According to r²SCAN, Mn4GeP in Pnma has a theoretical band gap of 0.0 eV.
At the HSE06 with spin-orbit coupling level, Rb$_2$SiS$_3$ in C2/m shows a theoretical band gap of 3.9 eV.
According to HSE06, CoNb$_8$Mo$_3$O$_{32}$ in P1 has a theoretical band gap of 2.0 eV.
According to DD-RSH-CAM with spin-orbit coupling, BiAl7Si16O42(O2)3 in P1 has a theoretical band gap of 6.4 eV.